r²SCAN gives Al₂Mg₈Zn (Immm) a permittivity at 633 nm (ε1) of -34 and a permittivity at 633 nm (ε2) of 31.

r2SCAN+rVV10 predicts that Ba₆PdPt₂ (P3̄1m) has a field gradient Vzz (Ba) of 0.55 ×10²¹ V/m², a field gradient's asymmetry (Ba) of 0.54, a quadrupole coupling size (Ba) of 3.15 MHz, a highest NQR line (Ba) of 1.65 MHz, a field gradient Vzz (Pd) of -0.91 ×10²¹ V/m² and a field gradient's asymmetry (Pd) of 0.00.

r²SCAN predicts that CuIn₄Mg (I4/mcm) has an absorption of a small sphere in water (400 to 700 nm) of 6.2 μm²/μm³ and an absorption of a small sphere in water (700 to 1350 nm) of 1.8 μm²/μm³.

r²SCAN predicts that Al₂Au₅ (C2/c) has a mean Bader basin volume (Au) of 21.6 Å³ and a mean Bader basin volume (Al) of 6.3 Å³.

HSE06 gives C7H5Cl2NO2 (P212121) a calculated least direct gap of 4.72 eV and a calculated band gap with spin-orbit coupling of 4.70 eV.

r²SCAN predicts that InScY₂ (P2₁/m) has a states at the Fermi level per eV per atom of its element (Y 4d) of 0.67, a states at the Fermi level per eV per atom of its element (Sc 3d) of 0.76, a states at the Fermi level per eV per atom of its element (In 5s) of 0.012 and a states at the Fermi level per eV per atom of its element (In 5p) of 0.25.

r²SCAN predicts that HfSc₂Zn₅ (I4/mmm) has a cohesive energy with spin-orbit coupling of 2.96 eV/atom.

r²SCAN gives Al₄Ti₃Zn₂ (C2/m) a mean interband ε2 from 800 to 2500 nm of 28.

r2SCAN+rVV10 predicts that PmS₄TbTl₂ (P2/m) has a mean Bader basin volume (Tl) of 29.8 Å³, a mean Bader basin volume (Pm) of 18.3 Å³, a mean Bader basin volume (Tb) of 16.3 Å³ and a mean Bader basin volume (S) of 29.6 Å³.

r²SCAN predicts that AlB2-type B₂Y has a states at the Fermi level of 0.28 per eV per atom.

r²SCAN gives BiIn₅Sn (P4/mmm) a permittivity at 633 nm (ε1) of -32 and a permittivity at 633 nm (ε2) of 20.

r²SCAN predicts that Co₆Sm₃Sn₅ (Immm) has a largest spin moment within a sphere without 4f moments of 1.91 μB and a best other order less best altermagnet of -102 meV per magnetic atom.

r2SCAN shifted to the HSE06 gap gives HoNa₂PmS₄ (P2/m) (remark: 4f levels left out) an onset of direct absorption at 1 per μm of 3.78 eV, a calculated onset above band gap of 0.66 eV, an onset of direct absorption at 10 per μm of 3.90 eV, a direct absorption at 589 nm of 0.00 per μm and an efficiency of an ideal solar cell 0.5 μm thick by direct absorption of 0.7 %.

r2SCAN+rVV10 gives Ag₂AlSbSe₄ (P1) an electron density of states mass of 0.92 m_e, an effective density of conduction states at 300 K of 2.2e+19 per cm³, a distance to the next conduction band of 0.66 eV, a hole mass of 0.87 m_e, a hole density of states mass of 1.5 m_e and an effective density of valence states at 300 K of 4.5e+19 per cm³.

r²SCAN predicts that CsIrO₆W (Imma) has a field gradient Vzz (Cs) of -0.56 ×10²¹ V/m², a field gradient's asymmetry (Cs) of 0.74, a quadrupole coupling size (Cs) of 0.046 MHz, a highest NQR line (Cs) of 0.009 MHz, a field gradient Vzz (W) of 14.4 ×10²¹ V/m² and a field gradient's asymmetry (W) of 0.98.

r²SCAN gives GeSiTi₂ (P2₁/m) a bulk modulus of 145 GPa.

r2SCAN+rVV10 gives AmCl₄ (P1̄) an electron mass (at 7° from [10−1]) of 33 m_e and an electron mass (at 15° from [1−11]) of 39 m_e.

r²SCAN gives Ni₄Pd₃V (I4/mmm) a log moment slope with log volume of 16.3 and a hydrostatic bulk modulus of 193 GPa.

r²SCAN gives BaO₈P₂Th (C2) an electron density of states mass of 22 m_e, an effective density of conduction states at 300 K of 2.6e+21 per cm³, a distance to the next conduction band of 0.01 eV, a hole mass of 3.9 m_e, a hole density of states mass of 4.0 m_e and an effective density of valence states at 300 K of 2e+20 per cm³.

r2SCAN+U gives CaLaFeTiO6 (Pc) a shear modulus of 93.4 GPa, a Young's modulus of 239 GPa, a Poisson ratio of 0.28, a density of 5.35 g/cm³, a hydrostatic bulk modulus of 183 GPa and a universal anisotropy index of 0.05.

r²SCAN gives CuInS₂ (R3m) a sunlight absorbed by an opaque piece of 75 %, a daylight through a 10 nm film of 64 %, a width of hyperbolic range of 0.00 eV and a mean interband ε2 from 800 to 2500 nm of 2.6.

r²SCAN gives Ni₂TiZr (Amm2) an absorption of a small sphere in water (400 to 700 nm) of 12 μm²/μm³ and an absorption of a small sphere in water (700 to 1350 nm) of 4.7 μm²/μm³.

r2SCAN+rVV10 gives AgCdAsTe3 (Cc) a calculated least direct gap with spin-orbit coupling of 1.18 eV.

r²SCAN gives CSbSc₄Si (Cmcm) an elastic constant (C11) of 177 GPa, an elastic constant (C12) of 39.4 GPa, an elastic constant (C13) of 55.4 GPa, an elastic constant (C22) of 200 GPa, an elastic constant (C23) of 40.2 GPa and an elastic constant (C33) of 178 GPa.